First-principles data

r²SCAN+rVV10 run on β-MgMoO4 (space group C2/m), (010) surface finished: surface energy γ = 0.60 J/m^2